Computed values

At the DFT-HSE06 level, the complex formed by Ga replacing Al and Zn replacing Al in sapphire (Al2O3) (charge 0, spin 1/2, about C1 symmetry, nucleus: O with 3 Al at 1.84 to 1.92 Å and 1 Zn at 2.16 Å, 2.66 Å from the atom with the most spin) (remark: HSE06, which gave the structure, may spread the hole too far) shows a p-projected spin magnetization within the atom's PAW sphere of 0.033 electrons.
According to DFT-HSE06, the complex formed by Al replacing Hf and La replacing Zr in ZrHfO4 in Pc (polar orthorhombic phase, Hf and Zr in alternate (001) planes, charge -1, spin 1/2, about C1 symmetry, nucleus: O with 1 Hf at 2.11 Å, 1 O at 2.11 Å and 2 Zr at 2.14 to 2.18 Å, 2.11 Å from the atom with the most spin) (remark: this charge is never the stable one) has a p-projected spin magnetization within the atom's PAW sphere of 0.402 electrons.
At the DFT-HSE06 level, the complex formed by W replacing Hf and interstitial H in monoclinic HfO2 (charge -1, spin 1, about C1 symmetry, nucleus: O with 3 Hf at 2.07 to 2.16 Å and 1 W at 2.67 Å, 2.67 Å from the atom with the most spin) shows a p-projected spin magnetization within the atom's PAW sphere of 0.030 electrons.
At the DFT-HSE06 level, O on N's site next to Zn on Al's site in wurtzite AlN in P63mc (charge +1, spin 1/2, about Cs symmetry, nucleus: N with 3 Al at 1.91 Å and 1 Zn at 2.13 Å, with the most spin) shows a p-projected spin magnetization within the atom's PAW sphere of 0.355 electrons.
At the DFT-HSE06 level, the complex formed by Al replacing Zr and interstitial F in monoclinic ZrO2 in P21/c (charge -1, spin 1/2, about C1 symmetry, nucleus: O with 3 Zr at 2.06 to 2.15 Å, 2.49 Å from the atom with the most spin) (remark: this charge is never the stable one) shows a p-projected spin magnetization within the atom's PAW sphere of 0.029 electrons.
According to DFT-HSE06, the complex formed by N replacing O and Zr replacing Si in alpha-quartz SiO2 (charge +2, spin 1/2, about C1 symmetry, nucleus: O with 1 Si at 1.63 Å and 1 Zr at 1.91 Å, 2.76 Å from the atom with the most spin) has a p-projected spin magnetization within the atom's PAW sphere of 0.016 electrons.
At the DFT-HSE06 level, the complex formed by Na replacing Mg and a Mg vacancy in periclase (MgO) (charge +1, spin 2, about C2v symmetry, nucleus: O with 5 Mg at 2.06 to 2.09 Å, 3.04 Å from the atom with the most spin, mean of 2 alike) shows a p-projected spin magnetization within the atom's PAW sphere of 0.161 electrons.
At the DFT-HSE06 level, Ru replacing Ga in α-GaN (charge 0, spin 1/2, about Cs symmetry, nucleus: N with 3 Ga at 1.91 to 1.95 Å and 1 Ru at 2.03 Å, 2.03 Å from the atom with the most spin, mean of 2 alike) shows a p-projected spin magnetization within the atom's PAW sphere of 0.037 electrons.